Simulation summary

diffusion of the pair of substitutional As and a vacancy on Si sites along the coincidence interface of tetragonal MoSi2(110) with Ti-terminated TiN(111), 4:9 lattice match, 0.1° rotation, strains of 0.9% and 0.6% in TiN by RPBE (remark: the same calculation in r2SCAN missed its lab check; an idealized interface) => migration barrier along [-111] 2.26 eV, in-plane diffusion barrier normal to [-111] 2.26 eV, lowest activation energy for migration along the boundary minus that in the bulk 1.44 eV, migration barrier in the easiest direction minus the bulk's, plus the segregation energy 0.29 eV
reaction TiCpCl3(g) + 17 AlH(CH3)2(g) → TiAl(s) + 13 Al(CH3)3(g) + 3 AlCl(g) + 7/2 H2(g) by ωB97M(2) with measured sublimation enthalpies and rev-vdW-DF2's formation energy of the solid (remark: the same calculation in ωB97M-V missed its lab check) => reaction enthalpy at 298 K -4.86 eV
wurtzite aluminium nitride, N-site Cl (Cl$_{\mathrm{N}}$), charge-neutral defect, Cl displaced from the lattice site after relaxation by r²SCAN + T-matrix (remark: not checked against measurements; the change in the bonds probably reaches beyond the atoms calculated) => lowest-lying phonon scattering resonance frequency, phase-shift derived, sharp or broad 3.4 THz
adsorbate-free Pd (111) facet, surface Pd atom (bonded to H and 9 Pd, and to Si of the adsorbate; 0.1 Å above the adsorbate-free surface's top heavy atom) beside reacted SiHCl3 (split into Cl3Si (on Pd) and H (on Pd)), areal coverage of 0.95 per square nanometer by r²SCAN ΔSCF on r²SCAN+rVV10 geometries (remark: its lab check passed, but had no case like this; other products may be lower) => Pd 3d5/2 core-level binding energy (CLBE, Fermi-level reference, aligned to one measured peak) 335.51 eV, binding energy offset of the palladium 3d5/2 photoemission peak from the substrate's own peak 0.42 eV, initial-state part of BE(Pd 3d5/2) − BE(substrate Pd 3d5/2) -0.10 eV, screening component of the substrate-referenced palladium 3d5/2 binding-energy shift 0.52 eV
single gallium atom on the (100) face of nickel by RPBE (remark: the same calculation in r2SCAN+rVV10 missed its lab check on metal adatoms) => adatom binding energy relative to the free atom (negative = bound) -3.263 eV
Rh(111) (clean surface), ordered monolayer of the phosphonic acid C12H27O3P (R-PO(OH)2 → RPO3* + H2, R = dodecyl), 4.02 molecules/nm², 1 per cell by rev-vdW-DF2 (remark: this kind of calculation missed its lab check; such changes were mostly too negative) => work function shift ΔΦ on coating -1.13 eV
pre-reaction complex of the gas-phase ligand exchange ReCl$_5$ + SiH$_3$N(CH$_3$)$_2$ → Re(N(CH$_3$)$_2$)Cl$_4$ + SiH$_3$Cl, 2S+1 = 3 by r²SCAN-D4//ωB97X-D3(BJ) (remark: not checked against measurements; strong spin-orbit coupling is left out) => ΔH_298 with respect to the isolated reactants -76.8 kJ mol⁻¹
Sb_Si substitution at the coincidence-site-lattice interface between tetragonal MoSi$_2$(110) and bcc Ta(110), replacing one Si atom 1.2 Å from the interface, one solute per 1.06 nm², 3:7 commensurate surface cells, twist angle 24.7°, in-plane strains of 1.4% and -3.1% in Ta by DFT-r2SCAN (remark: not checked against measurements; an idealized interface, with no sites tried inside the Ta) => segregation energy relative to a substitutional site in bulk MoSi$_2$ (negative = favorable segregation) -0.27 eV